First-principles data

CoCu4Al7 (Cmm2), P = 8 GPa | r2SCAN | maximum first-shell Cu–neighbour separation r_max: 2.556 Å | volume change: -5.562 %